Calculated properties

formula & space group & functional & calculated band gap [eV] & experiment \\
\hline
NbS$_{2}$ & P4$_{2}$/mnm & HISS & 0.00 & NbS2 (2H, P63/mmc): band gap = 0 eV (a metal, no gap) \\